| crystal | space group | case | functional | remark | result |
|---|---|---|---|---|---|
| Hf2ZrSiC4 | P3m1, #156 | P3m1 ordering, 20% unlike pairs | DFT-HSE06 | - | theoretical bandgap energy 1.8 eV |
| ordered MoSSe0.5Te0.5 | - | atomically thin sheet | GW (G₀W₀@r2SCAN) | - | freestanding-film absorptance A(589 nm) 0.541 %; freestanding-film absorptance A(193 nm) 15.88 % |
| MgPtF6 | P-31c, #163 | - | SevenNet-0 (machine-learned potential) | without LO-TO splitting | ω_max(Γ) 616 cm^-1 |
| C5H3I2N | Fmm2 | +1.5% uniaxial strain along [100], other dimensions held | DD-RSH-CAM | - | theoretical bandgap energy 5.5 eV |
| Ag2MnSeO6 | R3, #146 | lattice fixed to that of Ag2MnTeO6 | PBE0-1/3 | - | strong optical absorption onset E_onset at 10 μm⁻¹ 4.184 eV; power reflection coefficient at 589 nm 15.06 %; n(589 nm) 2.268; imaginary part of the refractive index at 589 nm 0.000; n(193 nm) 2.096; imaginary part of the refractive index at 193 nm 1.051 |
| BaZrO3 | I4/mcm | +6.75% shear strain between [100] and [001] | optPBE-vdW | - | electron band mass 0.53 mₑ |
| Fe6CN2 | P-31m, #162 | - | SevenNet-0 (machine-learned potential) | - | ΔHf -0.1 eV/atom |
| Pd7PbP2 | I4/mmm, #139 | (001)-plane biaxial strain: +2.4% | WC | doubtful | density of states within about 0.2 eV of the Fermi energy 0.515 states/eV per atom |
| FeCuGa2 | P4/mmm, #123 | - | SevenNet-0 (machine-learned potential) | - | bulk elastic modulus 114 GPa |
| B2AsBi | R3m, #160 | - | revPBE0 | doubtful | theoretical bandgap energy 1.5 eV |
| CIN | R3m, #160 | pressurized to 2 GPa | MN15-L | - | mh* (harmonic average over directions) 2.113 mₑ |
| CoTiCl6 | R-3 | - | DFT-r2SCAN | - | strong optical absorption onset E_onset at 10 μm⁻¹ 2.023 eV; power reflection coefficient at 589 nm 27.99 %; n(589 nm) 3.104; n(193 nm) 1.567; imaginary part of the refractive index at 193 nm 0.513 |
| BaLa2Se3 | P-3m1, #164 | - | PBEsol+SOC | - | density of states within about 0.2 eV of the Fermi energy 0.443 states/eV per atom |
| Zr5Ni2Ag | P-4m2, #115 | - | GAM | - | ΔHf 0.1 eV/atom |
| Rb2GeClBr5 | I4mm, #107 | lattice fixed to that of Cs2GeClBr5 | DFT-HSE06 | - | electron band mass 0.52 mₑ |
| infinite-layer SrCuO2 | P4/mmm | at 2 GPa | optB88-vdW | - | average volume per atom 13 Å³ per atom |